A surface Si atom (bonded to 4 Si, and to Cu of the adsorbate; 1.1 Å below the adsorbate-free surface's top heavy atom) beside the adsorbed product of the step Si-H* + Cu(acac)2 → Si-Cu(acac)* + Hacac on H-terminated Si(100)-(2×1) (one H per dimer atom) (coverage 0.85 per nm²) was studied in r2SCAN+rVV10 (remark: the product may have lower forms), where its length of the shortest silicon–silicon bond equals 2.36 Å, its d_max(Si–Si) equals 2.42 Å and its d(Si–Cu_ads) equals 2.47 Å.